Computed values

- BaPtZn in P-6m2, (11-20) slab, d_slab = 17.5 Å: r2SCAN+SOC work function φ 2.8 eV
- Y5P4S in I4/m, (110) slab, d_slab = 12.5 Å: PBEsol work function φ 3.5 eV
- Rh4PtAl5 in P4/mmm, (110) surface, 4.2 Å film: HISS work function φ 4.9 eV
- Au3In2Bi2 in C2/m, (001) surface, 5.7 Å film: HSE06 work function φ 4.0 eV
- V2TaNbO8 in Immm, (001) slab, d_slab = 10.0 Å: r²SCAN work function φ 5.0 eV
- Nb5Al in Cmmm, (010) slab, d_slab = 13.6 Å: HSE06 work function φ 4.9 eV
- SrPd4Si4 in I4/m, (100) slab, d_slab = 8.3 Å: r²SCAN work function φ 4.2 eV
- Ga2AsSb in P21, (100) slab, d_slab = 11.4 Å: PBEsol work function φ 4.5 eV